Simulation summary

BEEF-vdW run on lanthanum magnesium silicide LaMg2Si2 (space group P-3m1, #164) finished: E_form = -0.31 eV atom⁻¹
rev-vdW-DF2 run on GeBiS (space group C2/m) finished: E_form = -0.18 eV atom⁻¹
GGA-PBEsol run on Ga2SbB2As5 (space group Imm2, #44) finished: E_form = 0.05 eV atom⁻¹
mBEEF run on B2 FeCo finished: E_form = -0.27 eV atom⁻¹
r²SCAN+rVV10 run on platinum phosphide PtP (space group R-3m, #166) finished: E_form = -0.27 eV atom⁻¹
MS-B86bl run on BAl6P6Sb (space group R3m) (remark: doubtful: it includes the strain energy of another functional's geometry) finished: E_form = -0.39 eV atom⁻¹
GGA-PBEsol run on intermetallic Co3Ag3Sn2 (space group P-4m2, #115) finished: E_form = 0.17 eV atom⁻¹
GGA-PBEsol run on intermetallic Au2Cu (space group Cmmm, #65) finished: E_form = -0.03 eV atom⁻¹
r²SCAN run on CsClF6 (space group R-3) finished: E_form = -1.30 eV atom⁻¹
GGA-PBEsol run on intermetallic Ru4Ni (space group Immm, #71) finished: E_form = 0.12 eV atom⁻¹
rev-vdW-DF2 run on GaInSSe2 (space group P3m1, #156) finished: E_form = -0.48 eV atom⁻¹
GGA-PBEsol run on tantalum molybdenum nitride Ta3MoN2 (space group P-3m1, #164), ordered, space group P-3m1, 25% unlike pairs finished: E_form = -0.75 eV atom⁻¹
HSE run on scandium silver selenide ScAgSe2 (space group P3m1, #156) finished: E_form = -1.29 eV atom⁻¹
HSE run on PtNi8CuSn2 (space group P3m1) (remark: doubtful: it includes the strain energy of another functional's geometry) finished: E_form = 0.00 eV atom⁻¹
PET-OMat-S (machine-learned potential) run on intermetallic Ag2CoNiAl4 (space group P4mm, #99) finished: E_form = -0.32 eV atom⁻¹
GGA-PBEsol run on chromium molybdenum carbide CrMoC2 (space group P-6m2, #187) finished: E_form = -0.12 eV atom⁻¹
PET-OMat-S (machine-learned potential) run on silver lithium titanium sulfide Ag2Li2TiS4 (space group I-42m, #121) finished: E_form = -0.90 eV atom⁻¹
HSE run on Sc2GeS4 (space group C2/m) finished: E_form = -1.52 eV atom⁻¹
PET-OMat-S (machine-learned potential) run on cobalt digermanide (CoGe2) (space group I4/mcm, #140) finished: E_form = -0.13 eV atom⁻¹
r²SCAN run on intermetallic SrCaAu2Pb2 (space group P-3m1, #164) finished: E_form = -0.67 eV atom⁻¹
MACE-MPA-0 (machine-learned potential) run on intermetallic EuZnGa2 (space group Cmcm, #63) finished: E_form = -0.43 eV atom⁻¹
LDA run on PbSn2ZnSe4 (space group P4mm) (remark: doubtful: it includes the strain energy of another functional's geometry) finished: E_form = -0.40 eV atom⁻¹
RPA@r²SCAN run on KSbTe2 (space group R3m) (remark: doubtful: it includes the strain energy of another functional's geometry) finished: E_form = -0.56 eV atom⁻¹
GGA-PBEsol run on palladium platinum telluride PdPtTe4 (space group Pca21, #29) finished: E_form = -0.32 eV atom⁻¹